First-principles data

layered lithium niobite (0001)/rhombohedral gallium oxide (0001) heterojunction
functional: r2SCAN+rVV10 with HSE06 band edges
valence band offset (LiNbO$_{2}$ relative to Ga$_{2}$O$_{3}$): 3.30 eV
conduction band offset (LiNbO$_{2}$ relative to Ga$_{2}$O$_{3}$): 1.02 eV

cubic barium zirconate (110)/cubic zinc sulfide (110) heterojunction
functional: r2SCAN+rVV10 with HSE06 band edges
valence band offset (BaZrO$_{3}$ relative to ZnS): -1.82 eV
conduction band offset (BaZrO$_{3}$ relative to ZnS): -0.546 eV

rhombohedral barium hexafluoronickelate(IV) (11$\bar{2}$0)/monoclinic titanium trisulfide (001) heterojunction
functional: r2SCAN+rVV10 with HSE06 band edges
valence band offset (BaNiF$_{6}$ relative to TiS$_{3}$): -3.39 eV
conduction band offset (BaNiF$_{6}$ relative to TiS$_{3}$): -0.493 eV

cubic lanthanum hafnate (110)/monoclinic zinc pyrovanadate (021) heterojunction
functional: r2SCAN+rVV10 with HSE06 band edges
valence band offset (La$_{2}$Hf$_{2}$O$_{7}$ relative to Zn$_{2}$V$_{2}$O$_{7}$): 1.12 eV
conduction band offset (La$_{2}$Hf$_{2}$O$_{7}$ relative to Zn$_{2}$V$_{2}$O$_{7}$): 3.57 eV

Cm AlGa3N4(010) [wurtzite (11-20)] on Pnnm RuSb2(010)
functional: r2SCAN+rVV10 with HSE06 band edges
valence band offset (AlGa$_{3}$N$_{4}$ relative to RuSb$_{2}$): -1.62 eV
conduction band offset (AlGa$_{3}$N$_{4}$ relative to RuSb$_{2}$): 1.59 eV

cubic zinc telluride (110)/tetragonal silver aluminum selenide (101) heterojunction
functional: r2SCAN+rVV10 with HSE06 band edges
valence band offset (ZnTe relative to AgAlSe$_{2}$): 0.454 eV
conduction band offset (ZnTe relative to AgAlSe$_{2}$): 0.176 eV

rhombohedral barium hexafluorotitanate (01$\bar{1}$2)/columbite-type magnesium niobate (110) heterojunction, lattice match 2
functional: r2SCAN+rVV10 with HSE06 band edges
valence band offset (BaTiF$_{6}$ relative to MgNb$_{2}$O$_{6}$): -2.37 eV
conduction band offset (BaTiF$_{6}$ relative to MgNb$_{2}$O$_{6}$): -0.913 eV

F-43m CdSe(100) on P4/nmm PrOI(001)
functional: r2SCAN+rVV10 with HSE06 band edges
remark: 4f levels left out
valence band offset (CdSe relative to PrOI): 1.26 eV
conduction band offset (CdSe relative to PrOI): -1.67 eV

cubic sodium fluoride (100)/tetragonal potassium tetrafluoroaluminate (001) heterojunction
functional: r2SCAN+rVV10 with HSE06 band edges
valence band offset (NaF relative to KAlF$_{4}$): 0.237 eV
conduction band offset (NaF relative to KAlF$_{4}$): -0.625 eV

trigonal SrMg$_{2}$Bi$_{2}$(0001)/trigonal silica(10$\bar{1}$0) heterojunction
functional: r2SCAN+rVV10 with HSE06 band edges
valence band offset (SrMg$_{2}$Bi$_{2}$ relative to SiO$_{2}$): 5.73 eV
conduction band offset (SrMg$_{2}$Bi$_{2}$ relative to SiO$_{2}$): -1.57 eV

cubic zinc telluride (110)/hexagonal molybdenum ditelluride (0001) heterojunction, lattice match 2
functional: r2SCAN+rVV10 with HSE06 band edges
valence band offset (ZnTe relative to MoTe$_{2}$): -0.255 eV
conduction band offset (ZnTe relative to MoTe$_{2}$): 0.570 eV

Fm-3m CaF2(110) on Pnma NaMgF3(010), fit 2
functional: r2SCAN+rVV10 with HSE06 band edges
valence band offset (CaF$_{2}$ relative to NaMgF$_{3}$): -0.0660 eV
conduction band offset (CaF$_{2}$ relative to NaMgF$_{3}$): -0.183 eV